First-principles data

Formula; System; Theory; Remark; Bader atomic charge q(Ga) in the electronic ground state [e]; q_Bader(Ga) with the core hole (hole charge included) [e]; Range of initial-state Ga 2p3/2 core-level shifts among like atoms (max − min) [eV]
bare β-Ga2O3(010); "surface Ga atom (bonded to 4 O; level with the adsorbate-free surface's top heavy atom; one of 2 alike) beside intact adsorbed acetic acid, coverage 0.73 per nm²"; r2SCAN on r2SCAN+rVV10 geometries; "the surface is metastable, as it has a lower form; at best metastable, as a reacted form is lower; a bond of the surface opens"; 1.88; 2.26; 0.08